DFT results

Task: estimate the rev-vdW-DF2 result for SiH₃OH(ads) on Mo(321) (remark: some starts fell apart, so it may be short-lived).
Answer: shortest bond from adsorbate O to surface Mo 2.24 Å, shortest bond from adsorbate Si to surface Mo 2.52 Å, shortest bond from adsorbate H to surface Mo 1.82 Å, O-H bond length within the adsorbate 0.98 Å, O-Si bond length within the adsorbate 1.79 Å and longest Si-H bond length within the adsorbate 1.76 Å

Q: What does RPBE give for MeOH adsorbed on bare β-Mo2N(001) (coverage 0.69 per nm², intact) (remark: the surface is metastable, as it has a lower form)?
A: The shortest bond from adsorbate O to surface Mo is 2.36 Å.